formula, space group, system, theory, remark, result
rocksalt titanium(IV) carbide, No. 225, +1.5% uniaxial strain along [001], AM05, -, "D(E) averaged from about 0.2 eV below to about 0.2 eV above EF 0.151 states/eV per atom; ⟨vF⟩ 5.578 10⁵ m/s; directionally averaged bare plasma frequency 3.595 eV; Drude ħω_p (ab-plane component) 3.595 eV; unscreened plasma frequency along c 3.594 eV; product of resistivity and electron mean free path, averaged over directions 23.23 10⁻¹⁶ Ω m²"
Cr2Mn3Al, No. 123, at 5 GPa, GGA-PBEsol, -, D(E) averaged from about 0.2 eV below to about 0.2 eV above EF 0.686 states/eV per atom
LaAg5, No. 191, -, vdW-DF3-opt1, -, D(E) averaged from about 0.2 eV below to about 0.2 eV above EF 0.621 states/eV per atom
ordered Sn0.4Ge0.6, No. 12, -, optB86b-vdW, -, D(E) averaged from about 0.2 eV below to about 0.2 eV above EF 0.051 states/eV per atom
HfZrBi2S2, No. 44, -, HSE06 hybrid DFT, -, D(E) averaged from about 0.2 eV below to about 0.2 eV above EF 0.196 states/eV per atom
Zr4C2SbP, No. 187, -, GGA-PBEsol, -, D(E) averaged from about 0.2 eV below to about 0.2 eV above EF 0.449 states/eV per atom; Voigt–Reuss–Hill shear modulus 88.49 GPa; VRH Young's modulus 224.5 GPa; C11 243.0 GPa; C12 113.8 GPa; C13 112.2 GPa
W3Mo, Immm, -, HSE06 hybrid DFT, -, D(E) averaged from about 0.2 eV below to about 0.2 eV above EF 0.347 states/eV per atom; ⟨vF⟩ 8.605 10⁵ m/s
L21 VRu2Si, -, at 5 GPa, r2SCAN-L, not the ground state, D(E) averaged from about 0.2 eV below to about 0.2 eV above EF 0.612 states/eV per atom; ⟨vF⟩ 1.957 10⁵ m/s; spin polarization near EF 95.60 %; maximum local spin moment 0.966 μB
YZn6Sb, No. 123, on the lattice of YPd6Sb, optPBE-vdW, -, D(E) averaged from about 0.2 eV below to about 0.2 eV above EF 0.456 states/eV per atom
CaCrMnP2, No. 119, -, r2SCAN meta-GGA, doubtful: it relaxed to a cell whose proportions differ from the given one's by over 8%, D(E) averaged from about 0.2 eV below to about 0.2 eV above EF 0.501 states/eV per atom; spin polarization near EF -27.99 %; maximum local spin moment 2.683 μB
WIr2Cu, I4/mmm, -, HSE06 hybrid DFT, -, D(E) averaged from about 0.2 eV below to about 0.2 eV above EF 0.326 states/eV per atom; ⟨vF⟩ 7.589 10⁵ m/s
TiAgZnAl, No. 216, -, rev-vdW-DF2, -, D(E) averaged from about 0.2 eV below to about 0.2 eV above EF 0.738 states/eV per atom; ⟨vF⟩ 2.594 10⁵ m/s
BePbSn2Te4, P2/m, -, r2SCAN meta-GGA, -, D(E) averaged from about 0.2 eV below to about 0.2 eV above EF 0.084 states/eV per atom
WRhNi4, F-43m, -, HISS, -, D(E) averaged from about 0.2 eV below to about 0.2 eV above EF 0.639 states/eV per atom
vanadium(IV) sulfide, No. 186, -, r2SCAN+rVV10, not the ground state; doubtful, D(E) averaged from about 0.2 eV below to about 0.2 eV above EF 0.733 states/eV per atom
ScRh3, Pm-3m, -, r2SCAN meta-GGA, -, "D(E) averaged from about 0.2 eV below to about 0.2 eV above EF 0.850 states/eV per atom; ⟨vF⟩ 4.257 10⁵ m/s; directionally averaged bare plasma frequency 5.941 eV; product of resistivity and electron mean free path, averaged over directions 7.371 10⁻¹⁶ Ω m²"
Y2NiAuC, No. 123, on the lattice of Y2NiCuC, optB86b-vdW, -, D(E) averaged from about 0.2 eV below to about 0.2 eV above EF 0.639 states/eV per atom; maximum local spin moment 0.000 μB
LaCoAs, No. 109, on the lattice of LaRhAs, SCAN+rVV10, -, D(E) averaged from about 0.2 eV below to about 0.2 eV above EF 0.069 states/eV per atom; spin polarization near EF 18.84 %; maximum local spin moment 1.529 μB
TaV2Mn, Immm, -, HSE06 hybrid DFT, -, D(E) averaged from about 0.2 eV below to about 0.2 eV above EF 0.442 states/eV per atom; ⟨vF⟩ 5.617 10⁵ m/s; Voigt–Reuss–Hill shear modulus 102.7 GPa; VRH Young's modulus 268.1 GPa; Poisson's ratio (Voigt–Reuss–Hill average) 0.306; longitudinal wave speed cL in a polycrystal 5.968 km s⁻¹
Zr3NbAg2, P4/mmm, on the lattice of Zr3NbPd2, DFT-LDA, -, D(E) averaged from about 0.2 eV below to about 0.2 eV above EF 1.075 states/eV per atom
HfZrMo4, F-43m, -, AM05, -, D(E) averaged from about 0.2 eV below to about 0.2 eV above EF 0.536 states/eV per atom
CaMgZnAl, No. 216, at 3 GPa, WC, -, D(E) averaged from about 0.2 eV below to about 0.2 eV above EF 0.298 states/eV per atom; ⟨vF⟩ 9.252 10⁵ m/s
Sr2RuGa, No. 160, +1.5% biaxial strain in the (0001) plane, M06-SX, -, D(E) averaged from about 0.2 eV below to about 0.2 eV above EF 0.694 states/eV per atom
HfSn3Zr4N2, No. 69, -, r2SCAN meta-GGA, -, D(E) averaged from about 0.2 eV below to about 0.2 eV above EF 0.665 states/eV per atom